First-principles data

| Compound | Space group | Case | Method | Remark | Substitution energy [eV] |
|---|---|---|---|---|---|
| RuAl<sub>2</sub> | I4/mmm, #139 | Pd<sub>Al</sub>, on 1 of 18 sublattice sites | HSE06 | doubtful: it includes the strain energy of another functional's geometry | 1.00 |